Relaxed structures from a DFT study of Hg substituting for Al at the Σ9 (221)[1-10] symmetric tilt grain boundary in fcc Al; one Hg atom per 0.48 nm² of boundary, pulled along its normal at 0 K with the lateral lattice held, 80-site bicrystal 5.6 Å across at its narrowest with boundaries 14 Å apart

They can include metastable forms, forms that only their symmetry keeps from distorting, and reference structures, such as a clean host or a free molecule. Many lattices were held, and may come from another functional. Learned potentials proposed many of the starting structures, and made any amorphous part.

A periodic cell (78 Al and 2 Hg atoms), relaxed in r2SCAN with the lattice held, which leaves a compressive stress of 1.2 GPa along z:
80
Lattice="5.6408 0 0 2.8204 8.4612 0 0 0 27.4244" pbc="T T T"
Hg 4.226 5.205 0.555
Al 7.047 5.207 0.579
Al 2.788 7.535 1.286
Al 5.665 7.535 1.285
Al 1.406 1.474 1.792
Al 4.226 1.48 1.816
Al 2.795 3.745 2.562
Al 5.658 3.744 2.563
Al 4.226 6.132 3.294
Al 7.047 6.11 3.263
Al 2.817 0.034 3.864
Al 5.637 0.033 3.865
Al 4.226 2.355 4.546
Al 1.406 2.344 4.552
Al 2.816 4.694 5.207
Al 5.637 4.692 5.205
Al 4.226 7.07 5.878
Al 7.048 7.065 5.861
Al 2.82 0.946 6.528
Al 5.637 0.945 6.526
Al 1.409 3.288 7.189
Al 4.225 3.287 7.187
Al 5.64 5.624 7.837
Al 2.818 5.63 7.854
Al 4.229 8.002 8.511
Al 7.049 8 8.508
Al 2.819 1.878 9.17
Al 5.638 1.889 9.163
Al 1.407 4.2 9.851
Al 4.227 4.199 9.851
Al 5.64 6.562 10.422
Al 2.819 6.584 10.453
Al 1.387 0.489 11.153
Al 4.25 0.487 11.153
Al 2.818 2.753 11.898
Al 5.639 2.76 11.921
Al 4.2 5.158 12.432
Al 7.077 5.158 12.431
Al 2.817 7.486 13.136
Hg 5.638 7.487 13.16
Al 1.411 3.266 14.312
Al 4.231 3.266 14.312
Al 2.821 1.016 15.003
Al 5.641 1.002 14.975
Al 4.208 7.044 15.6
Al 7.074 7.045 15.6
Al 2.821 4.718 16.228
Al 5.641 4.729 16.24
Al 1.408 2.376 16.98
Al 4.236 2.375 16.979
Al 5.64 0.011 17.596
Al 5.64 8.46 17.582
Al 4.228 6.12 18.26
Al 7.053 6.12 18.261
Al 2.82 3.781 18.917
Al 5.64 3.783 18.914
Al 1.411 1.408 19.583
Al 4.229 1.405 19.582
Al 2.819 7.519 20.239
Al 5.639 7.519 20.237
Al 4.229 5.168 20.903
Al 7.049 5.169 20.901
Al 2.819 2.821 21.558
Al 5.637 2.819 21.557
Al 1.408 0.444 22.226
Al 4.227 0.446 22.223
Al 2.815 6.568 22.878
Al 5.639 6.568 22.879
Al 1.407 4.216 23.544
Al 4.228 4.228 23.558
Al 2.811 1.852 24.162
Al 5.64 1.852 24.16
Al 4.227 7.959 24.899
Al 7.048 7.97 24.91
Al 2.793 5.643 25.539
Al 5.661 5.644 25.54
Al 4.226 3.212 26.138
Al 1.406 3.225 26.167
Al 2.816 0.961 26.827
Al 5.635 0.961 26.826

A periodic cell (78 Al and 2 Hg atoms), relaxed in r2SCAN with the lattice held, which leaves a tensile stress of 2.4 GPa along z:
80
Lattice="5.6408 0 0 2.8204 8.4612 0 0 0 28.2472" pbc="T T T"
Hg 4.224 5.186 0.548
Al 7.046 5.172 0.596
Al 2.793 7.521 1.368
Al 5.661 7.52 1.37
Al 1.408 1.465 1.859
Al 4.228 1.467 1.889
Al 2.803 3.742 2.668
Al 5.653 3.742 2.668
Al 4.228 6.115 3.413
Al 7.049 6.097 3.377
Al 2.819 0.026 3.993
Al 5.64 0.026 3.993
Al 1.409 2.343 4.702
Al 4.228 2.35 4.7
Al 2.818 4.688 5.383
Al 5.64 4.688 5.38
Al 7.05 7.057 6.036
Al 4.229 7.06 6.053
Al 2.821 0.938 6.72
Al 5.64 0.938 6.72
Al 1.41 3.285 7.405
Al 4.229 3.285 7.404
Al 2.821 5.627 8.088
Al 5.642 5.624 8.071
Al 4.231 7.996 8.745
Al 7.052 7.995 8.742
Al 2.822 1.873 9.424
Al 5.641 1.88 9.422
Al 1.41 4.197 10.131
Al 4.231 4.197 10.131
Al 2.822 6.587 10.748
Al 5.642 6.569 10.712
Al 1.397 0.48 11.457
Al 4.246 0.48 11.457
Al 2.822 2.755 12.233
Al 5.642 2.758 12.265
Al 4.209 5.163 12.756
Al 7.077 5.162 12.756
Al 2.822 7.511 13.528
Hg 5.644 7.497 13.577
Al 1.411 3.292 14.734
Al 4.23 3.292 14.734
Al 2.821 1.027 15.496
Al 5.641 1.011 15.468
Al 4.209 7.057 16.092
Al 7.07 7.057 16.094
Al 2.819 4.721 16.736
Al 5.64 4.731 16.744
Al 1.407 2.387 17.508
Al 4.234 2.387 17.506
Al 2.818 0.006 18.129
Al 5.64 0.015 18.143
Al 4.228 6.119 18.82
Al 7.051 6.12 18.822
Al 2.82 3.782 19.499
Al 5.639 3.783 19.496
Al 1.41 1.408 20.174
Al 4.229 1.406 20.173
Al 2.818 7.517 20.845
Al 5.638 7.518 20.845
Al 4.23 5.164 21.527
Al 7.049 5.165 21.527
Al 2.819 2.815 22.198
Al 5.637 2.814 22.197
Al 1.408 0.439 22.876
Al 4.227 0.44 22.873
Al 2.816 6.563 23.55
Al 5.64 6.564 23.551
Al 1.407 4.206 24.229
Al 4.229 4.216 24.242
Al 2.813 1.835 24.865
Al 5.64 1.834 24.864
Al 4.227 7.952 25.628
Al 7.048 7.962 25.636
Al 2.797 5.626 26.278
Al 5.658 5.626 26.279
Al 1.406 3.211 26.904
Al 4.227 3.195 26.876
Al 2.817 0.93 27.637
Al 5.636 0.93 27.637

A periodic cell (78 Al and 2 Hg atoms), relaxed in r2SCAN with the lattice held, which leaves a tensile stress of 4.7 GPa along z:
80
Lattice="5.6408 0 0 2.8204 8.4612 0 0 0 29.0699" pbc="T T T"
Hg 4.226 5.18 0.521
Al 7.047 5.14 0.618
Al 2.797 7.507 1.454
Al 5.658 7.507 1.456
Al 1.409 1.457 1.94
Al 4.229 1.455 1.975
Al 2.81 3.744 2.766
Al 5.648 3.745 2.765
Al 4.23 6.105 3.54
Al 7.05 6.09 3.497
Al 2.821 0.025 4.125
Al 5.641 0.026 4.124
Al 1.41 2.351 4.847
Al 4.229 2.353 4.854
Al 2.818 4.688 5.56
Al 5.642 4.688 5.554
Al 4.23 7.059 6.231
Al 7.052 7.058 6.215
Al 2.821 0.941 6.91
Al 5.642 0.942 6.911
Al 1.409 3.284 7.622
Al 4.23 3.285 7.624
Al 2.82 5.63 8.319
Al 5.641 5.629 8.302
Al 4.229 8 8.979
Al 7.054 8 8.974
Al 2.822 1.874 9.679
Al 5.641 1.876 9.686
Al 1.41 4.2 10.41
Al 4.23 4.201 10.409
Al 2.822 6.598 11.036
Al 5.642 6.582 10.993
Al 1.403 0.482 11.767
Al 4.241 0.483 11.767
Al 2.823 2.772 12.557
Al 5.642 2.769 12.598
Al 4.214 5.181 13.077
Al 7.075 5.181 13.079
Al 2.826 7.548 13.914
Hg 5.647 7.509 14.012
Al 1.412 3.311 15.144
Al 4.229 3.313 15.147
Al 2.82 1.046 16
Al 5.641 1.025 15.966
Al 4.212 7.08 16.605
Al 7.067 7.081 16.607
Al 2.819 4.724 17.224
Al 5.639 4.732 17.233
Al 1.406 2.403 18.043
Al 4.233 2.403 18.041
Al 2.818 0.019 18.685
Al 5.639 0.027 18.696
Al 4.227 6.118 19.375
Al 7.05 6.118 19.377
Al 2.82 3.787 20.083
Al 5.639 3.789 20.08
Al 1.411 1.414 20.769
Al 4.23 1.413 20.768
Al 2.82 7.518 21.445
Al 5.64 7.519 21.447
Al 4.231 5.171 22.156
Al 7.051 5.172 22.158
Al 2.821 2.815 22.835
Al 5.64 2.815 22.834
Al 1.411 0.44 23.522
Al 4.231 0.441 23.519
Al 2.821 6.571 24.227
Al 5.644 6.572 24.228
Al 1.412 4.202 24.907
Al 4.233 4.21 24.918
Al 2.818 1.824 25.562
Al 5.646 1.825 25.56
Al 4.233 7.957 26.37
Al 7.053 7.965 26.38
Al 2.805 5.609 26.997
Al 5.661 5.61 26.999
Al 1.411 3.203 27.636
Al 4.232 3.182 27.602
Al 2.823 0.915 28.457
Al 5.641 0.917 28.459

A periodic cell (78 Al and 2 Hg atoms), relaxed in r2SCAN with the lattice held, which leaves a tensile stress of 6.5 GPa along z:
80
Lattice="5.6408 0 0 2.8204 8.4612 0 0 0 29.8926" pbc="T T T"
Hg 4.228 5.193 0.451
Al 7.048 5.07 0.678
Al 2.803 7.471 1.545
Al 5.658 7.471 1.549
Al 1.411 1.429 2.028
Al 4.23 1.423 2.061
Al 2.819 3.725 2.878
Al 5.642 3.728 2.873
Al 7.053 6.068 3.627
Al 4.231 6.079 3.675
Al 2.823 0.012 4.256
Al 5.642 0.013 4.252
Al 1.411 2.346 4.992
Al 4.232 2.341 5.015
Al 2.818 4.68 5.743
Al 5.644 4.682 5.734
Al 4.232 7.053 6.408
Al 7.053 7.054 6.395
Al 2.821 0.941 7.098
Al 5.644 0.942 7.104
Al 1.409 3.285 7.841
Al 4.232 3.286 7.846
Al 2.821 5.634 8.549
Al 5.642 5.635 8.536
Al 4.229 8.007 9.21
Al 7.055 8.007 9.201
Al 2.822 1.885 9.929
Al 5.642 1.881 9.952
Al 1.412 4.213 10.691
Al 4.23 4.215 10.69
Al 2.821 6.621 11.316
Al 5.643 6.609 11.269
Al 1.41 0.501 12.07
Al 4.233 0.502 12.069
Al 2.823 2.804 12.883
Al 5.642 2.799 12.916
Al 4.216 5.219 13.396
Al 7.071 5.218 13.398
Al 2.826 7.618 14.266
Hg 5.647 7.5 14.492
Al 1.41 3.334 15.544
Al 4.229 3.334 15.547
Al 5.64 1.045 16.467
Al 2.818 1.079 16.515
Al 4.214 7.112 17.139
Al 7.065 7.113 17.143
Al 2.819 4.729 17.69
Al 5.639 4.732 17.709
Al 1.405 2.428 18.589
Al 4.234 2.428 18.586
Al 2.819 0.036 19.245
Al 5.64 0.045 19.258
Al 4.228 6.114 19.924
Al 7.052 6.114 19.924
Al 2.821 3.795 20.677
Al 5.641 3.796 20.674
Al 1.413 1.418 21.364
Al 4.231 1.418 21.364
Al 2.822 7.513 22.039
Al 5.642 7.513 22.04
Al 4.233 5.177 22.794
Al 7.053 5.177 22.797
Al 2.824 2.81 23.471
Al 5.642 2.809 23.471
Al 1.414 0.432 24.161
Al 4.234 0.433 24.16
Al 2.824 6.575 24.911
Al 5.648 6.575 24.911
Al 1.415 4.183 25.577
Al 4.237 4.192 25.589
Al 2.821 1.801 26.25
Al 5.65 1.8 26.247
Al 4.236 7.957 27.128
Al 7.057 7.961 27.146
Al 2.812 5.577 27.691
Al 5.662 5.578 27.696
Al 4.236 3.151 28.32
Al 1.415 3.185 28.369
Al 2.825 0.895 29.289
Al 5.644 0.896 29.292

A periodic cell (78 Al and 2 Hg atoms), relaxed in r2SCAN with the lattice held, which leaves a tensile stress of 7.4 GPa along z:
80
Lattice="5.6408 0 0 2.8204 8.4612 0 0 0 30.7154" pbc="T T T"
Hg 4.223 5.39 0.173
Al 7.041 4.946 0.915
Al 2.806 7.404 1.659
Al 5.648 7.402 1.662
Al 1.408 1.383 2.104
Al 4.229 1.367 2.108
Al 2.83 3.647 3.08
Al 5.629 3.649 3.075
Al 4.23 6.03 3.821
Al 7.052 6.021 3.771
Al 5.646 8.448 4.383
Al 2.818 8.45 4.382
Al 1.411 2.312 5.17
Al 4.232 2.299 5.224
Al 2.82 4.672 5.93
Al 5.647 4.675 5.916
Al 4.235 7.047 6.577
Al 7.054 7.05 6.575
Al 2.821 0.933 7.302
Al 5.65 0.936 7.311
Al 1.411 3.301 8.034
Al 4.24 3.304 8.043
Al 2.827 5.647 8.772
Al 5.646 5.651 8.769
Al 4.234 8.023 9.429
Al 7.061 8.026 9.415
Al 2.828 1.938 10.12
Al 5.649 1.925 10.174
Al 1.423 4.246 10.966
Al 4.235 4.249 10.963
Al 5.651 6.667 11.525
Al 2.829 6.676 11.575
Al 1.432 0.588 12.268
Al 4.23 0.592 12.261
Al 2.832 2.869 13.244
Al 5.652 2.852 13.248
Al 4.233 5.295 13.683
Al 7.075 5.292 13.687
Al 2.84 7.751 14.426
Hg 5.659 7.29 15.185
Al 1.419 3.298 15.934
Al 4.238 3.295 15.94
Al 5.648 0.989 16.937
Al 2.826 1.065 17.068
Al 4.222 7.107 17.789
Al 7.071 7.109 17.79
Al 2.826 4.68 18.15
Al 5.647 4.685 18.186
Al 1.408 2.415 19.149
Al 4.245 2.413 19.145
Al 2.825 0.038 19.85
Al 5.645 0.049 19.88
Al 4.232 6.087 20.507
Al 7.058 6.088 20.506
Al 2.824 3.783 21.27
Al 5.646 3.785 21.278
Al 1.417 1.417 21.977
Al 4.232 1.416 21.977
Al 2.825 7.505 22.645
Al 5.645 7.504 22.641
Al 4.235 5.177 23.429
Al 7.056 5.177 23.426
Al 2.827 2.805 24.095
Al 5.642 2.803 24.095
Al 1.414 0.435 24.793
Al 4.235 0.437 24.8
Al 2.823 6.594 25.565
Al 5.649 6.594 25.564
Al 1.415 4.171 26.192
Al 4.236 4.183 26.222
Al 2.815 1.808 26.926
Al 5.652 1.805 26.921
Al 4.234 7.996 27.88
Al 7.054 8 27.917
Al 2.809 5.573 28.283
Al 5.659 5.574 28.284
Al 4.234 3.156 29.003
Al 1.413 3.23 29.129
Al 2.822 0.925 30.125
Al 5.641 0.923 30.13

A periodic cell (78 Al and 2 Hg atoms), relaxed in r2SCAN with the lattice held, which leaves a tensile stress of 6.9 GPa along z:
80
Lattice="5.6408 0 0 2.8204 8.4612 0 0 0 31.5381" pbc="T T T"
Hg 4.231 5.445 0.187
Al 7.047 5.069 1.276
Al 2.827 7.404 1.922
Al 5.632 7.406 1.922
Al 1.408 1.4 2.302
Al 4.229 1.373 2.313
Al 2.833 3.647 3.302
Al 5.628 3.65 3.296
Al 4.231 6.034 4.045
Al 7.053 6.037 4.035
Al 2.824 0.002 4.608
Al 5.64 0.002 4.611
Al 1.412 2.325 5.382
Al 4.232 2.303 5.438
Al 2.822 4.676 6.145
Al 5.644 4.678 6.136
Al 4.234 7.053 6.795
Al 7.053 7.054 6.802
Al 2.819 0.936 7.514
Al 5.648 0.937 7.53
Al 1.409 3.296 8.23
Al 4.238 3.296 8.245
Al 2.824 5.639 8.959
Al 5.643 5.64 8.966
Al 4.233 8.016 9.623
Al 7.056 8.018 9.614
Al 2.826 1.929 10.322
Al 5.646 1.907 10.377
Al 1.417 4.23 11.149
Al 4.233 4.229 11.153
Al 2.825 6.656 11.724
Al 5.646 6.66 11.714
Al 1.429 0.582 12.464
Al 4.225 0.585 12.457
Al 2.828 2.858 13.447
Al 5.649 2.831 13.459
Al 4.246 5.287 13.838
Al 7.051 5.289 13.838
Al 2.831 7.624 14.484
Hg 5.65 7.252 15.568
Al 1.422 3.44 16.083
Al 4.24 3.436 16.084
Al 2.827 1.643 17.802
Al 5.649 1.627 17.813
Al 4.219 7.522 18.071
Al 7.079 7.524 18.074
Al 2.83 4.924 18.258
Al 5.651 4.879 18.283
Al 1.422 2.931 19.971
Al 4.236 2.928 19.966
Al 2.825 0.274 20.311
Al 5.647 0.279 20.364
Al 4.234 6.092 20.606
Al 7.06 6.092 20.604
Al 2.826 4.098 22.213
Al 5.646 4.096 22.208
Al 1.418 1.501 22.534
Al 4.231 1.501 22.528
Al 2.826 7.338 22.875
Al 5.643 7.347 22.851
Al 4.236 5.338 24.443
Al 7.052 5.346 24.419
Al 2.828 2.723 24.765
Al 5.64 2.722 24.76
Al 1.412 0.126 25.086
Al 4.232 0.125 25.081
Al 2.818 6.592 26.691
Al 5.644 6.593 26.689
Al 1.412 3.944 26.93
Al 4.233 3.95 26.982
Al 2.822 1.294 27.326
Al 5.636 1.291 27.321
Al 4.227 7.807 29.012
Al 7.048 7.76 29.037
Al 2.801 5.158 29.221
Al 5.66 5.16 29.223
Al 1.409 2.595 29.48
Al 4.23 2.578 29.489
Al 2.817 0.789 31.212
Al 5.636 0.785 31.213

A periodic cell (78 Al and 2 Hg atoms), relaxed in r2SCAN with the lattice held, which leaves a tensile stress of 7.6 GPa along z:
80
Lattice="5.6408 0 0 2.8204 8.4612 0 0 0 32.3608" pbc="T T T"
Hg 4.27 5.596 0.082
Al 7.043 5.044 1.481
Al 2.834 7.37 2.03
Al 5.626 7.379 2.044
Al 4.23 1.339 2.328
Al 1.409 1.388 2.278
Al 2.83 3.581 3.47
Al 5.628 3.584 3.464
Al 4.229 6.009 4.187
Al 7.052 6.018 4.199
Al 2.822 0 4.745
Al 8.459 8.46 4.744
Al 1.41 2.307 5.578
Al 4.231 2.283 5.634
Al 2.822 4.677 6.324
Al 5.641 4.679 6.313
Al 4.233 7.054 6.975
Al 7.054 7.058 6.984
Al 2.819 0.934 7.721
Al 5.648 0.933 7.738
Al 1.41 3.305 8.427
Al 4.239 3.304 8.442
Al 2.825 5.641 9.182
Al 5.646 5.645 9.191
Al 7.057 8.022 9.841
Al 4.238 8.021 9.852
Al 2.828 1.955 10.531
Al 5.649 1.932 10.586
Al 1.421 4.238 11.423
Al 4.237 4.237 11.42
Al 2.828 6.683 11.967
Al 5.651 6.693 11.979
Al 1.433 0.658 12.701
Al 4.23 0.66 12.698
Al 2.83 2.898 13.85
Al 5.653 2.848 13.905
Al 4.256 5.318 14.117
Al 7.047 5.33 14.136
Al 2.842 7.654 14.682
Hg 5.602 7.083 16.09
Al 1.42 3.433 16.56
Al 4.238 3.422 16.557
Al 2.824 1.682 18.385
Al 5.644 1.663 18.393
Al 4.212 7.534 18.649
Al 7.056 7.534 18.644
Al 2.827 4.912 18.797
Al 5.647 4.853 18.819
Al 1.42 2.948 20.575
Al 4.234 2.946 20.569
Al 2.82 0.281 20.9
Al 5.641 0.288 20.952
Al 4.231 6.082 21.174
Al 7.056 6.083 21.171
Al 2.826 4.107 22.834
Al 5.645 4.106 22.831
Al 1.417 1.499 23.143
Al 4.23 1.499 23.137
Al 5.642 7.332 23.445
Al 2.825 7.322 23.469
Al 4.238 5.341 25.089
Al 7.054 5.352 25.065
Al 2.83 2.712 25.398
Al 5.644 2.712 25.392
Al 1.414 0.106 25.704
Al 4.234 0.105 25.701
Al 2.824 6.59 27.363
Al 5.649 6.59 27.361
Al 1.42 3.923 27.582
Al 4.24 3.93 27.634
Al 2.827 1.265 27.966
Al 5.64 1.264 27.96
Al 4.233 7.82 29.715
Al 7.054 7.762 29.737
Al 2.823 5.139 29.888
Al 5.668 5.14 29.887
Al 4.237 2.532 30.149
Al 1.416 2.551 30.142
Al 2.822 0.794 31.979
Al 5.64 0.784 31.976

A periodic cell (78 Al and 2 Hg atoms), relaxed in PBEsol with the lattice held, which leaves a compressive stress of 0.4 GPa along z:
80
Lattice="5.6798 0 0 2.8399 8.5197 0 0 0 27.614" pbc="T T T"
Hg 4.263 5.218 0.578
Al 7.103 5.214 0.594
Al 5.712 7.564 1.249
Al 2.814 7.566 1.25
Al 1.419 1.483 1.774
Al 4.259 1.491 1.797
Al 2.819 3.756 2.568
Al 5.701 3.754 2.569
Al 7.1 6.146 3.274
Al 4.26 6.169 3.305
Al 2.84 0.03 3.861
Al 5.68 0.029 3.863
Al 1.419 2.353 4.578
Al 4.259 2.365 4.569
Al 2.839 4.724 5.238
Al 5.679 4.722 5.236
Al 4.257 7.117 5.912
Al 7.099 7.114 5.893
Al 2.841 0.948 6.565
Al 5.677 0.948 6.564
Al 1.42 3.31 7.238
Al 4.255 3.31 7.236
Al 2.838 5.664 7.91
Al 5.681 5.66 7.891
Al 4.258 8.056 8.566
Al 7.098 8.054 8.564
Al 2.838 1.892 9.234
Al 5.677 1.905 9.225
Al 1.417 4.227 9.939
Al 4.257 4.227 9.941
Al 2.837 6.633 10.527
Al 5.677 6.61 10.497
Al 1.396 0.503 11.234
Al 4.278 0.502 11.235
Al 2.837 2.766 12.008
Al 5.677 2.773 12.033
Al 4.227 5.215 12.549
Al 7.124 5.214 12.547
Al 2.834 7.565 13.21
Hg 5.675 7.559 13.229
Al 1.421 3.319 14.423
Al 4.261 3.319 14.423
Al 5.681 1.028 15.034
Al 2.841 1.04 15.055
Al 4.237 7.088 15.671
Al 7.122 7.089 15.671
Al 2.84 4.765 16.336
Al 5.68 4.78 16.345
Al 1.418 2.396 17.087
Al 4.264 2.395 17.086
Al 2.84 0.001 17.671
Al 5.68 0.013 17.69
Al 4.258 6.171 18.38
Al 7.103 6.171 18.381
Al 2.84 3.812 19.045
Al 5.678 3.815 19.041
Al 1.42 1.421 19.71
Al 4.258 1.418 19.709
Al 2.838 7.578 20.372
Al 5.677 7.58 20.369
Al 4.259 5.21 21.049
Al 7.098 5.211 21.045
Al 5.676 2.848 21.707
Al 2.839 2.85 21.709
Al 1.418 0.454 22.376
Al 4.256 0.456 22.372
Al 2.834 6.618 23.038
Al 5.678 6.618 23.038
Al 4.256 4.268 23.746
Al 7.097 4.257 23.727
Al 2.832 1.872 24.331
Al 5.679 1.872 24.329
Al 4.256 8.008 25.075
Al 7.096 8.023 25.083
Al 2.814 5.7 25.748
Al 5.699 5.702 25.748
Al 1.415 3.24 26.379
Al 4.255 3.228 26.358
Al 2.834 0.95 26.996
Al 5.675 0.95 26.996

A periodic cell (78 Al and 2 Hg atoms), relaxed in PBEsol with the lattice held, which leaves a tensile stress of 2.6 GPa along z:
80
Lattice="5.6798 0 0 2.8399 8.5197 0 0 0 28.4424" pbc="T T T"
Hg 4.25 5.191 0.583
Al 7.091 5.176 0.614
Al 2.807 7.552 1.333
Al 5.695 7.551 1.334
Al 1.413 1.484 1.825
Al 4.252 1.485 1.858
Al 2.817 3.757 2.678
Al 5.687 3.756 2.678
Al 7.091 6.138 3.386
Al 4.252 6.156 3.422
Al 2.833 0.03 3.986
Al 5.673 0.031 3.987
Al 1.412 2.358 4.731
Al 4.251 2.366 4.725
Al 2.831 4.726 5.417
Al 5.672 4.725 5.414
Al 4.251 7.116 6.087
Al 7.093 7.114 6.068
Al 2.834 0.949 6.761
Al 5.672 0.949 6.76
Al 1.413 3.315 7.458
Al 4.251 3.315 7.457
Al 5.674 5.667 8.132
Al 2.832 5.67 8.15
Al 4.253 8.058 8.803
Al 7.093 8.058 8.801
Al 2.834 1.898 9.494
Al 5.673 1.905 9.488
Al 1.412 4.233 10.232
Al 4.253 4.233 10.232
Al 2.834 6.647 10.831
Al 5.673 6.628 10.795
Al 1.399 0.508 11.54
Al 4.269 0.507 11.541
Al 2.835 2.779 12.364
Al 5.674 2.779 12.398
Al 4.23 5.234 12.882
Al 7.118 5.234 12.882
Al 2.835 7.61 13.605
Hg 5.676 7.593 13.638
Al 1.418 3.368 14.855
Al 4.257 3.368 14.855
Al 2.836 1.065 15.542
Al 5.677 1.054 15.524
Al 4.236 7.114 16.152
Al 7.115 7.114 16.154
Al 2.836 4.782 16.853
Al 5.676 4.796 16.857
Al 1.414 2.419 17.614
Al 4.259 2.418 17.612
Al 2.835 0.016 18.215
Al 5.676 0.027 18.234
Al 4.254 6.18 18.944
Al 7.097 6.18 18.945
Al 2.837 3.819 19.633
Al 5.676 3.821 19.628
Al 1.418 1.427 20.304
Al 4.255 1.426 20.302
Al 2.836 7.582 20.983
Al 5.675 7.584 20.982
Al 4.258 5.211 21.679
Al 7.095 5.212 21.677
Al 2.837 2.849 22.358
Al 5.674 2.847 22.356
Al 1.416 0.453 23.032
Al 4.255 0.455 23.027
Al 2.835 6.614 23.716
Al 5.678 6.614 23.717
Al 1.417 4.248 24.426
Al 4.257 4.258 24.446
Al 2.833 1.855 25.047
Al 5.679 1.855 25.046
Al 4.256 7.998 25.805
Al 7.096 8.012 25.809
Al 2.817 5.681 26.509
Al 5.695 5.681 26.51
Al 1.415 3.22 27.132
Al 4.256 3.208 27.115
Al 2.835 0.906 27.809
Al 5.674 0.906 27.809

A periodic cell (78 Al and 2 Hg atoms), relaxed in PBEsol with the lattice held, which leaves a tensile stress of 4.6 GPa along z:
80
Lattice="5.6798 0 0 2.8399 8.5197 0 0 0 29.2708" pbc="T T T"
Al 7.09 5.124 0.624
Hg 4.25 5.157 0.57
Al 2.811 7.524 1.408
Al 5.692 7.525 1.411
Al 1.414 1.471 1.873
Al 4.252 1.463 1.917
Al 2.823 3.747 2.772
Al 5.683 3.747 2.772
Al 4.253 6.137 3.538
Al 7.093 6.121 3.496
Al 2.833 0.024 4.102
Al 5.674 0.025 4.1
Al 1.412 2.357 4.871
Al 4.252 2.362 4.874
Al 2.83 4.72 5.591
Al 5.673 4.72 5.586
Al 7.094 7.109 6.239
Al 4.252 7.109 6.258
Al 2.834 0.947 6.949
Al 5.673 0.948 6.95
Al 1.412 3.31 7.677
Al 4.251 3.311 7.678
Al 2.83 5.667 8.391
Al 5.672 5.668 8.369
Al 4.25 8.058 9.04
Al 7.093 8.057 9.036
Al 2.832 1.896 9.753
Al 5.672 1.9 9.755
Al 1.41 4.231 10.529
Al 4.252 4.232 10.527
Al 5.671 6.642 11.089
Al 2.831 6.658 11.131
Al 1.403 0.513 11.855
Al 4.262 0.514 11.853
Al 2.833 2.795 12.716
Al 5.672 2.786 12.764
Al 4.233 5.257 13.215
Al 7.113 5.257 13.216
Al 2.833 7.659 14.003
Hg 5.673 7.624 14.058
Al 1.413 3.41 15.277
Al 4.249 3.41 15.278
Al 2.83 1.092 16.034
Al 5.67 1.081 16.015
Al 4.233 7.146 16.646
Al 7.106 7.145 16.649
Al 2.83 4.797 17.35
Al 5.669 4.809 17.354
Al 1.408 2.44 18.141
Al 4.254 2.44 18.139
Al 2.83 0.032 18.76
Al 5.671 0.041 18.778
Al 4.249 6.183 19.498
Al 7.092 6.183 19.499
Al 2.832 3.824 20.217
Al 5.671 3.825 20.212
Al 1.413 1.43 20.896
Al 4.251 1.429 20.894
Al 2.833 7.578 21.585
Al 5.672 7.579 21.587
Al 4.254 5.21 22.312
Al 7.093 5.212 22.314
Al 2.836 2.84 23.004
Al 5.673 2.84 23.002
Al 1.416 0.445 23.686
Al 4.256 0.445 23.682
Al 2.835 6.607 24.401
Al 5.677 6.608 24.401
Al 1.417 4.229 25.12
Al 4.257 4.237 25.138
Al 2.834 1.829 25.759
Al 5.68 1.829 25.756
Al 4.258 7.982 26.547
Al 7.097 7.993 26.552
Al 2.821 5.645 27.251
Al 5.694 5.644 27.251
Al 1.415 3.188 27.879
Al 4.256 3.176 27.862
Al 2.838 0.86 28.624
Al 5.674 0.861 28.626

A periodic cell (78 Al and 2 Hg atoms), relaxed in PBEsol with the lattice held, which leaves a tensile stress of 6.2 GPa along z:
80
Lattice="5.6798 0 0 2.8399 8.5197 0 0 0 30.0992" pbc="T T T"
Hg 4.245 5.113 0.532
Al 7.086 5.046 0.631
Al 2.812 7.467 1.489
Al 5.686 7.466 1.493
Al 1.411 1.43 1.928
Al 4.249 1.417 1.983
Al 2.825 3.721 2.856
Al 5.674 3.722 2.851
Al 7.091 6.085 3.616
Al 4.249 6.099 3.661
Al 2.829 0.003 4.217
Al 5.671 0.006 4.211
Al 1.409 2.346 5.003
Al 4.25 2.346 5.014
Al 2.827 4.703 5.77
Al 5.671 4.703 5.762
Al 4.249 7.098 6.429
Al 7.091 7.101 6.408
Al 2.83 0.945 7.13
Al 5.67 0.946 7.136
Al 1.408 3.306 7.902
Al 4.248 3.306 7.907
Al 2.826 5.67 8.631
Al 5.668 5.673 8.61
Al 4.247 8.069 9.275
Al 7.09 8.069 9.267
Al 2.828 1.907 10.023
Al 5.668 1.907 10.035
Al 4.248 4.249 10.823
Al 7.087 4.247 10.826
Al 2.826 6.688 11.422
Al 5.667 6.674 11.376
Al 1.404 0.532 12.187
Al 4.252 0.533 12.182
Al 2.83 2.837 13.055
Al 5.669 2.823 13.109
Al 4.232 5.308 13.546
Al 7.104 5.306 13.548
Al 2.829 7.728 14.406
Hg 5.669 7.666 14.504
Al 1.418 3.451 15.674
Al 4.253 3.452 15.676
Al 2.835 1.14 16.54
Al 5.676 1.12 16.518
Al 4.24 7.19 17.151
Al 7.108 7.191 17.152
Al 2.834 4.815 17.809
Al 5.674 4.822 17.817
Al 1.414 2.479 18.678
Al 4.259 2.48 18.676
Al 2.836 0.057 19.307
Al 5.676 0.065 19.325
Al 4.254 6.183 20.031
Al 7.096 6.183 20.031
Al 2.836 3.836 20.809
Al 5.676 3.837 20.806
Al 1.419 1.432 21.488
Al 4.257 1.431 21.486
Al 2.839 7.565 22.175
Al 5.678 7.566 22.178
Al 4.26 5.209 22.957
Al 7.098 5.21 22.961
Al 2.84 2.824 23.649
Al 5.678 2.823 23.648
Al 1.421 0.418 24.33
Al 4.261 0.419 24.326
Al 2.841 6.593 25.104
Al 5.683 6.592 25.105
Al 1.422 4.19 25.81
Al 4.262 4.198 25.828
Al 2.839 1.776 26.46
Al 5.684 1.777 26.458
Al 4.262 7.954 27.319
Al 7.102 7.961 27.327
Al 2.829 5.584 27.98
Al 5.697 5.585 27.984
Al 1.419 3.135 28.618
Al 4.261 3.117 28.597
Al 2.842 0.803 29.461
Al 5.677 0.805 29.463
